r²SCAN+SOC gives BaAuGe3 in I4mm a mean density of states in a window of roughly ±0.4 eV centred on EF of 0.249 states/eV per atom.
DFT (r2SCAN) gives Ti3MoWAl in I4/mmm, no. 139 a mean density of states in a window of roughly ±0.4 eV centred on EF of 0.959 states/eV per atom, an ω_max(Γ) of the simulation cell of 336.4 1/cm and an excess enthalpy over a mechanical mixture of P4/mmm Ti3Mo2Al and P4/mmm Ti3W2Al of 2.003 meV atom⁻¹.
DFT-LDA gives Sc2ZrIn in P4/mmm, no. 123 a mean density of states in a window of roughly ±0.4 eV centred on EF of 0.955 states/eV per atom.
r²SCAN+SOC gives La5ScIn2N2 in I4/mmm, no. 139 a mean density of states in a window of roughly ±0.4 eV centred on EF of 0.504 states/eV per atom.
DFT (r2SCAN) predicts that VCr7 in Pm-3, no. 200 has a mean density of states in a window of roughly ±0.4 eV centred on EF of 0.788 states/eV per atom, an ω_max(Γ) of the simulation cell of 348.6 1/cm and a ΔE_mix vs. Pm-3n Cr and Pm-3n V of 8.933 meV atom⁻¹.
DFT (r2SCAN) gives ErPdSb in F-43m (remark: doubtful) a mean density of states in a window of roughly ±0.4 eV centred on EF of 1.441 states/eV per atom and a spin polarisation near the Fermi level of -94.09 %.
hybrid DFT (HSE06) gives Sr3ZrAl2O9 in P-3m1, no. 164 a mean density of states in a window of roughly ±0.4 eV centred on EF of 0.392 states/eV per atom.
optB88-vdW predicts that CrNiAuPd in Pmmm, no. 47 has a mean density of states in a window of roughly ±0.4 eV centred on EF of 0.999 states/eV per atom, a spin polarisation near the Fermi level of 73.93 % and a max. atomic spin moment ms of 2.996 μ_B.
hybrid DFT (HSE06) gives Zr3Co4Ge4 in Immm (-1.6% biaxial strain in the (001) plane) a mean density of states in a window of roughly ±0.4 eV centred on EF of 0.379 states/eV per atom, an energy relative to the unstrained structure of 9.095 meV atom⁻¹ and an average of the two in-plane principal stresses (tension taken as positive) of -6.441 GPa.
DFT (r2SCAN) gives Cd3Al3Sb3SO2 in Cm, no. 8 a mean density of states in a window of roughly ±0.4 eV centred on EF of 0.113 states/eV per atom, an ω_max(Γ) of the simulation cell of 680.0 1/cm and an excess enthalpy over a mechanical mixture of R3m CdAlSbS and R3m CdAlSbO of 4.278 meV atom⁻¹.
DFT (PBEsol) gives Cd7Se5Te2 in R-3m a mean density of states in a window of roughly ±0.4 eV centred on EF of 0.252 states/eV per atom.
DFT-LDA predicts that Pt2AlGa in P4/mmm, no. 123 has a mean density of states in a window of roughly ±0.4 eV centred on EF of 0.426 states/eV per atom.
rSCAN predicts that Hf2PdPt5 in I4/mmm, no. 139 has a mean density of states in a window of roughly ±0.4 eV centred on EF of 0.139 states/eV per atom.
SG4 predicts that Pd3Au3Cu3In2Sn in P-1 has a mean density of states in a window of roughly ±0.4 eV centred on EF of 0.373 states/eV per atom and an excess enthalpy over a mechanical mixture of Pmmm PdAuCuIn and Pmmm PdAuCuSn of -0.653 meV atom⁻¹.
HSE06+D3(BJ) gives VTeSe in P2/m, no. 10 a mean density of states in a window of roughly ±0.4 eV centred on EF of 0.229 states/eV per atom, a spin polarisation near the Fermi level of 41.70 % and a max. atomic spin moment ms of 1.748 μ_B.
hybrid DFT (HSE06) gives HfZrPd4 in Cmmm, no. 65 a mean density of states in a window of roughly ±0.4 eV centred on EF of 0.429 states/eV per atom and an ω_max(Γ) of the simulation cell of 195.5 1/cm.
r²SCAN+rVV10+SOC gives HfCu in Cmme, no. 67 a mean density of states in a window of roughly ±0.4 eV centred on EF of 0.511 states/eV per atom.
DFT (r2SCAN) predicts that Ag3SbO4 in P-43n, no. 218 has a mean density of states in a window of roughly ±0.4 eV centred on EF of 0.381 states/eV per atom.
MS0 gives Ta2NbW3 in P4/mmm a mean density of states in a window of roughly ±0.4 eV centred on EF of 0.696 states/eV per atom.
DFT-LDA gives W2CoRu5 in I4/mmm a mean density of states in a window of roughly ±0.4 eV centred on EF of 0.847 states/eV per atom.
r²SCAN+rVV10 gives Sc3ZrTi2Co6 in Cmmm, no. 65 (remark: doubtful) a mean density of states in a window of roughly ±0.4 eV centred on EF of 0.404 states/eV per atom, a spin polarisation near the Fermi level of 53.11 % and a max. atomic spin moment ms of 1.284 μ_B.
DFT (r2SCAN) predicts that W2Co6Al3Cu in I4mm, no. 107 has a mean density of states in a window of roughly ±0.4 eV centred on EF of 0.648 states/eV per atom, a Hill shear modulus of 129.9 GPa, a polycrystalline Young's modulus (Hill) of 328.5 GPa, an ω_max(Γ) of the simulation cell of 430.4 1/cm, a VRH Poisson's ratio of 0.264 and a longitudinal sound velocity vl (polycrystalline) of 6.289 km s⁻¹.
N12 predicts that ZrScPd4Zn6 in I4mm, no. 107 has a mean density of states in a window of roughly ±0.4 eV centred on EF of 0.558 states/eV per atom.
DFT (PBEsol) predicts that LaMn2Ge2N in Cmmm, no. 65 (+2% biaxial strain in the (001) plane, other dimensions held) has a mean density of states in a window of roughly ±0.4 eV centred on EF of 0.659 states/eV per atom, an ω_max(Γ) of the simulation cell of 480.8 1/cm, a max. atomic spin moment ms of 2.272 μ_B, an energy relative to the unstrained structure of 11.10 meV atom⁻¹ and an average of the two in-plane principal stresses (tension taken as positive) of 5.762 GPa.